{"compound": "RbCu4Se3", "space_group": "P4/mmm", "system": "Au substituting for Cu, 1 in 16", "method": "optB88-vdW", "remark": "doubtful: it includes the strain energy of another functional's geometry", "ΔE_sub [eV]": 0.5}